{"formula": "Cu4NiZr", "sg": "F-43m, No. 216", "case": "neutral zirconium vacancy, 24-atom host supercell", "xc": "HSE", "density of states within about 0.4 eV of the Fermi level [states/eV per atom]": 0.392}
{"formula": "ZnCdO2", "sg": "R3m, No. 160", "case": "selenium substitutional on oxygen (next to 3 Cd and 1 Zn), 1 of 16 replaced", "xc": "CAM-B3LYP", "calculated widest gap near the Fermi level [eV]": 3.362, "calculated gap between filled and empty levels [eV]": 3.362}
{"formula": "Mo6Ti", "sg": "Fmmm, No. 69", "xc": "PET-OMat-S (machine-learned potential)", "energy of formation [eV/atom]": -0.04}
{"formula": "PdIrBaO6(11-20) slab", "sg": "P312, No. 149", "case": "d_slab = 10.5 Å", "xc": "HSE", "largest spin moment on one atom [μB]": 0.691}
{"formula": "NbTa4C4(001) slab", "sg": "I4/m, No. 87", "case": "d_slab = 6.7 Å", "xc": "r²SCAN", "mean distance to the nearest neighbour [Å]": 2.135, "distance between the film's outermost nuclei [Å]": 4.677, "shortest distance between two atoms [Å]": 2.081}
{"formula": "Ti7Sn4", "sg": "R-3m", "case": "(10-11) surface, 9.5 Å film", "xc": "HSE", "density of states within about 0.2 eV of the Fermi level [states/eV per atom]": 0.633}
{"formula": "Zn2Ca2Sr", "sg": "C2/m, No. 12", "case": "barium substitutional on strontium, 1 of 5 replaced", "xc": "HSE", "density of states within about 0.4 eV of the Fermi level [states/eV per atom]": 0.698}
{"formula": "CuAsO2", "case": "neutral copper vacancy in a sheet, relative to the pure elements, supercell of 32 atoms", "xc": "HSE", "remark": "doubtful: it includes the strain energy of another functional's geometry", "defect formation energy [eV]": 1.11}
{"formula": "B1 ScP", "case": "tellurium substitutional on phosphorus, 1 of 27 replaced", "xc": "DFT-LDA", "remark": "doubtful: it includes the strain energy of another functional's geometry", "substitution energy [eV]": 0.56}
{"formula": "CuTa4Te4Se4", "sg": "F-43m, No. 216", "xc": "TM", "density of states within about 0.4 eV of the Fermi level [states/eV per atom]": 0.688}
{"formula": "Pt2Ag3", "sg": "I4/mmm", "case": "(101) surface, 8.3 Å film", "xc": "r2SCAN+SOC", "density of states within about 0.2 eV of the Fermi level [states/eV per atom]": 0.527}
{"formula": "Zn4AgAu5", "sg": "P4/mmm, No. 123", "xc": "N12", "density of states within about 0.2 eV of the Fermi level [states/eV per atom]": 0.251}
{"formula": "α-NbO2", "sg": "I41/a, No. 88", "case": "neutral niobium vacancy (site 1 of 2), in the oxygen-rich limit, using a cell of 48 atoms", "xc": "MACE-MPA-0 (machine-learned potential)", "defect formation energy [eV]": -5.46}
{"formula": "CaCo2Sn2", "sg": "I4/mmm", "xc": "r²SCAN", "volume [Å³/atom]": 19.8}
{"formula": "BiSn4Te5(110) slab", "sg": "I4/m, No. 87", "case": "d_slab = 21.1 Å", "xc": "GGA-PBEsol", "remark": "doubtful", "density of states within about 0.2 eV of the Fermi level [states/eV per atom]": 0.467}
{"formula": "HfKTe2", "sg": "R3m, No. 160", "xc": "r²SCAN", "calculated band gap [eV]": 0.00}
{"formula": "Zn2Hg2Se3Te", "sg": "R3m, No. 160", "xc": "vdW-DF2", "calculated gap between filled and empty levels [eV]": 0.000}
{"formula": "Al3GaSc12", "sg": "P4/mmm, No. 123", "case": "neutral scandium vacancy (site 4 of 5), 32-atom host supercell", "xc": "GGA-PBEsol", "density of states within about 0.4 eV of the Fermi level [states/eV per atom]": 1.242}
{"formula": "Ga2S3", "sg": "Cm, No. 8", "case": "germanium substitutional on gallium (site 4 of 4), 1 of 12 replaced", "xc": "GGA-PBEsol", "remark": "doubtful: the cell isn't fully relaxed", "net spin moment of the cell [μB]": 0.764, "largest spin moment on one atom [μB]": 0.139}
{"formula": "Ga4Se3S", "sg": "C2/m", "case": "sheet, 2 layers", "xc": "HSE06+D3(BJ)", "ionization energy [eV]": 6.12}
{"formula": "In4NAs3", "sg": "P-4m2, No. 115", "case": "neutral indium vacancy (next to 4 As), 32-atom host supercell", "xc": "HSE", "calculated gap between filled and empty levels [eV]": 0.000}
{"formula": "Ni5Ge(100) slab", "sg": "C2/m, No. 12", "case": "d_slab = 11.0 Å", "xc": "HISS", "remark": "doubtful: the run may have ended in a false, metastable or unconverged electronic or spin state", "density of states within about 0.2 eV of the Fermi level [states/eV per atom]": 0.226, "spin polarisation near the Fermi level [%]": -1.43, "largest spin moment on one atom [μB]": 0.946}
{"formula": "IrHfGe(11-20) slab", "sg": "P63mc, No. 186", "case": "d_slab = 10.6 Å", "xc": "DFT-LDA", "remark": "doubtful: the cells may differ in a second way, such as a distortion that only some of them made, so their differences needn't come from the stated change", "density of states within about 0.2 eV of the Fermi level [states/eV per atom]": 0.330}
{"formula": "CuSr2O3", "sg": "Immm, No. 71", "xc": "TM", "density of states within about 0.4 eV of the Fermi level [states/eV per atom]": 0.127}